CaCu4Be (space group P-6m2) by r2SCAN, from the Fermi surface -> mean plasma frequency 6.03 eV